With DFT-r2SCAN, we obtain for SnGe₂ (C2/m, #12) a mass density of 5.47 g/cm^3, an E_compound − E_competing phases of 39 meV per atom, a cohesive energy of 3.63 eV atom⁻¹ and a DOS at the Fermi level of 0.01 per eV per atom.